Calculated properties

When Ti$_{12}$ZnSn$_3$ intermetallic [Im-3m] is calculated with r²SCAN, the density is 5.925 g/cm³, the mean distance to the nearest neighbour is 2.881 Å, the lattice constant a is 8.234 Å, the mean distance from Sn to its 12 nearest neighbours is 2.924 Å and the mean distance from Zn to its 12 nearest neighbours is 2.874 Å.
We ran GGA-PBEsol on V$_4$Fe$_3$CoPt$_2$Ni$_6$ [C2] and found that its density is 10.40 g/cm³, its mean distance to the nearest neighbour is 2.500 Å, its lattice constant a is 5.054 Å, its lattice constant b is 14.65 Å, its lattice constant c is 5.054 Å and its β of the conventional cell is 90.04 °.